Simulation summary

Q: What does DFT (r2SCAN) give for monoclinic ScPr₁₅I₁₆O₈₀ (C2) (remark: 4f moments left out)?
A: The total magnetic moment per atom is 0.00 μB per atom.

Q: What does r2SCAN+rVV10 give for orthorhombic Te₂SeO₇ (Pmn2₁)?
A: The total magnetic moment per atom is 0.00 μB per atom.

Task: estimate the r2SCAN+rVV10 result for rhombohedral AuCa₂P (R3̄m).
Answer: total magnetic moment per atom 0.00 μB per atom

Task: estimate the r2SCANh result for monoclinic Ta₂₄ScY₇N₄₈ (Cm).
Answer: total magnetic moment per atom 0.00 μB per atom

Task: estimate the DFT (r2SCAN) result for rock-salt NdTe (remark: 4f moments left out).
Answer: total magnetic moment per atom 0.00 μB per atom

Q: What does r2SCAN+rVV10 give for orthorhombic ZrNiTe₂ (Cmce)?
A: The total magnetic moment per atom is 0.00 μB per atom.

Q: What does DFT (r2SCAN) give for tetragonal Ni₇GeAs₂ (I4/mmm)?
A: The total magnetic moment per atom is 0.00 μB per atom.

Q: What does hybrid DFT (HSE06) give for monoclinic Ga₇Fe₈MnTe₈O₄₈ (C2)?
A: The total magnetic moment per atom is 0.08 μB per atom.

Task: estimate the DFT (r2SCAN) result for Sc7VB16 (P6/mmm).
Answer: total magnetic moment per atom 0.00 μB per atom

Task: estimate the DFT (r2SCAN) result for hexagonal Cu₃Mg₂Y₃ (P6₃/mcm).
Answer: total magnetic moment per atom 0.00 μB per atom

Task: estimate the DFT (r2SCAN) result for AgCd2AlS4 (I-42m).
Answer: total magnetic moment per atom 0.00 μB per atom

Task: estimate the DFT (r2SCAN) result for cubic InNi₆Pr₁₂ (Im3̄) (remark: 4f moments left out).
Answer: total magnetic moment per atom 0.00 μB per atom

Q: What does DFT (r2SCAN) give for Ba3RhZn3 (C2/m)?
A: The total magnetic moment per atom is 0.00 μB per atom.

Task: estimate the DFT (r2SCAN) result for La3Ir2 (R-3) (remark: the magnetic order is undecided).
Answer: total magnetic moment per atom 0.03 μB per atom

Q: What does DFT (r2SCAN) give for orthorhombic TaTi₂C₃ (Immm)?
A: The total magnetic moment per atom is 0.00 μB per atom.

Q: What does hybrid DFT (HSE06) give for cubic Y₃TlO₆ (Ia3̄)?
A: The total magnetic moment per atom is 0.00 μB per atom.

Q: What does DFT (r2SCAN) give for monoclinic IrRhCa₂O₆ (P2₁/c)?
A: The total magnetic moment per atom is 0.20 μB per atom.

Task: estimate the DFT (r2SCAN) result for Na8Cu5O10 (Cm).
Answer: total magnetic moment per atom 0.00 μB per atom

Q: What does DFT (r2SCAN) give for tetragonal Sr₅SeS₄ (I4/mmm)?
A: The total magnetic moment per atom is 0.00 μB per atom.

Task: estimate the r2SCANh result for rhombohedral BiLa₃O₆ (R3̄).
Answer: total magnetic moment per atom 0.00 μB per atom

Q: What does r2SCAN+rVV10 give for monoclinic C₆H₄SBr₂ (P2₁/c)?
A: The total magnetic moment per atom is 0.00 μB per atom.

Task: estimate the DFT (r2SCAN) result for orthorhombic Sc₄S₃ (Cmmm).
Answer: total magnetic moment per atom 0.00 μB per atom

Q: What does DFT (r2SCAN) give for tetragonal AlGaZnS₄ (I4̄)?
A: The total magnetic moment per atom is 0.00 μB per atom.

Task: estimate the DFT (r2SCAN) result for Hf3Nb2Ge3 (P63/mcm).
Answer: total magnetic moment per atom 0.00 μB per atom